Calculated properties

crystal; space group; system; functional; remark; γ_surf [J/m2]
Ir2NiO6; P42/mnm; (001) surface, 13.9 Å film; r2SCAN; doubtful: it includes the strain energy of another functional's geometry; 2.67
tetragonal MnNi3(100); I4/mmm, No. 139; 7.0 Å thick film; LDA; "not the ground state; doubtful: it includes the strain energy of another functional's geometry"; 2.88
orthorhombic ordered MgS0.5Se0.5(100); Pmmn, No. 59; 3.8 Å thick film; TPSS; doubtful: it includes the strain energy of another functional's geometry; 0.63
BeZnS2; I-42d; (110) surface, 5.4 Å film; PET-OMat-S+D3(BJ) (machine-learned potential); -; 0.83
orthorhombic Sr3MgIn(001); Cmcm, No. 63; 11.5 Å thick film; r2SCAN; -; 0.50
orthorhombic BiAlO3(001); Pcca, No. 54; 4.9 Å thick film; r²SCAN+D4; -; 1.22
tetragonal Co2Pt2Ni3(101); I4/mmm, No. 139; 7.8 Å thick film; r2SCAN; -; 2.24
orthorhombic Ta2Si (ditantalum silicide); Pnma, No. 62; (100) facet, 6.7 Å thick film; LDA; doubtful: it includes the strain energy of another functional's geometry; 3.45